Computed values

Within transition-state theory on optB88-vdW//r²SCAN+rVV10 (no better than guessing on published processes), the initial uptake of bis(ethylbenzene)molybdenum with no inhibitor on bare Mo(110) as against amorphous InGaZnO4 with 6.9 × 10¹⁴ OH/cm² (precursor at 10 Pa) (remark: r2SCAN+rVV10 missed its lab check on sticking probabilities; first steps on ideal surfaces, not a film's selectivity; one patch of a glass that a learned potential made; the slab has a lower form; this approach missed its lab check on selectivity; uptake on InGaZnO4 may be too low; uptake on Mo(110) may be too high) is found to have a log10 of the uptake rate on Mo(110) over that on InGaZnO4 (350 °C) of 4.6.